Calculated properties

r²SCAN predicts that TaIr (space group Pmma) has an avg. Bader vol. (Ta) of 12.8 Å^3 and an avg. Bader vol. (Ir) of 18.9 Å^3.

r2SCAN+rVV10 gives SrPd$_{2}$Bi$_{3}$ (space group C2/m) an avg. Bader vol. (Sr) of 19.6 Å^3, an avg. Bader vol. (Pd) of 23.6 Å^3 and an avg. Bader vol. (Bi) of 30.0 Å^3.

r2SCAN+rVV10 predicts that Rb2Mg2S3 (space group C2/m) has an avg. Bader vol. (Rb) of 28.6 Å^3, an avg. Bader vol. (Mg) of 6.3 Å^3 and an avg. Bader vol. (S) of 40.0 Å^3.

r2SCAN+rVV10 gives Sr$_{2}$PdGe (space group R3m) an avg. Bader vol. (Sr) of 36.5 Å^3, an avg. Bader vol. (Pd) of 29.5 Å^3 and an avg. Bader vol. (Ge) of 33.0 Å^3.

r²SCAN predicts that Ta3RuN (space group Cmcm) has an avg. Bader vol. (Ta) of 14.1 Å^3, an avg. Bader vol. (Ru) of 20.1 Å^3 and an avg. Bader vol. (N) of 9.9 Å^3.

r²SCAN gives Sr8Rh3TaO16 (space group I-4) an avg. Bader vol. (Sr) of 16.5 Å^3, an avg. Bader vol. (Rh) of 10.7 Å^3, an avg. Bader vol. (Ta) of 8.6 Å^3 and an avg. Bader vol. (O) of 13.5 Å^3.

r²SCAN predicts that Zr$_{2}$RhPd (space group Amm2) has an avg. Bader vol. (Zr) of 14.2 Å^3, an avg. Bader vol. (Rh) of 23.2 Å^3 and an avg. Bader vol. (Pd) of 22.5 Å^3.

r²SCAN gives Li$_{8}$PoO$_{6}$ (space group R-3) an avg. Bader vol. (Li) of 3.0 Å^3, an avg. Bader vol. (Po) of 15.6 Å^3 and an avg. Bader vol. (O) of 17.4 Å^3.

r²SCAN gives Mn$_{5}$Pt$_{6}$Cu (space group Immm) an avg. Bader vol. (Mn) of 10.1 Å^3, an avg. Bader vol. (Pt) of 18.7 Å^3 and an avg. Bader vol. (Cu) of 10.9 Å^3.

r²SCAN predicts that Mg$_{2}$Pd$_{3}$Zn$_{2}$ (space group Cmmm) has an avg. Bader vol. (Mg) of 5.5 Å^3, an avg. Bader vol. (Pd) of 22.8 Å^3 and an avg. Bader vol. (Zn) of 14.6 Å^3.

r2SCAN+rVV10 gives Fr$_{2}$CuO$_{2}$ (space group I4/mmm) an avg. Bader vol. (Fr) of 38.5 Å^3, an avg. Bader vol. (Cu) of 21.6 Å^3 and an avg. Bader vol. (O) of 17.2 Å^3.

r2SCAN+rVV10 predicts that KSb$_{2}$Cl$_{7}$ (space group P-1) has an avg. Bader vol. (K) of 22.2 Å^3, an avg. Bader vol. (Sb) of 20.4 Å^3 and an avg. Bader vol. (Cl) of 31.8 Å^3.

r2SCAN+U+rVV10 gives K$_{2}$TlVCl$_{6}$ (space group P-1) an avg. Bader vol. (K) of 22.6 Å^3, an avg. Bader vol. (Tl) of 31.5 Å^3, an avg. Bader vol. (V) of 9.3 Å^3 and an avg. Bader vol. (Cl) of 32.5 Å^3.

r²SCAN predicts that La$_{2}$Co$_{3}$CuAs$_{4}$ (space group P-4m2) has an avg. Bader vol. (La) of 20.3 Å^3, an avg. Bader vol. (Co) of 13.1 Å^3, an avg. Bader vol. (Cu) of 13.8 Å^3 and an avg. Bader vol. (As) of 19.6 Å^3.

r²SCAN predicts that Ti3Rh4Zn (space group R-3m) has an avg. Bader vol. (Ti) of 9.2 Å^3, an avg. Bader vol. (Rh) of 18.9 Å^3 and an avg. Bader vol. (Zn) of 11.9 Å^3.

r2SCAN+U predicts that ZnMnF$_{6}$ (space group R-3) has an avg. Bader vol. (Zn) of 8.3 Å^3, an avg. Bader vol. (Mn) of 6.2 Å^3 and an avg. Bader vol. (F) of 13.2 Å^3.